Calculated properties

formula & space group & case & theory & remark & density of states within about 0.4 eV of the Fermi level [states/eV per atom] \\
\hline
trigonal Ta$_5$VC$_3$ & #156 & - & OFR2 & - & 0.331 \\
Mo3VS4Se4 & Imm2 & - & PBEsol & - & 0.311 \\
orthorhombic Cu$_4$GaGe & #74 & Pt at the Cu position (Pt$_{\mathrm{Cu}}$) (next to 7 Cu, 4 Ga and 1 Ge), 3.12% Pt & r²SCAN & doubtful: the cells may differ in a second way, such as a distortion that only some of them made, so their differences needn't come from the stated change & 0.229 \\
orthorhombic ordered Zr$_{0.625}$Ti$_{0.375}$N & #35 & Hf at the Zr position (Hf$_{\mathrm{Zr}}$) (site 1 of 4), 1 in 10 & r²SCAN+SOC & - & 0.374 \\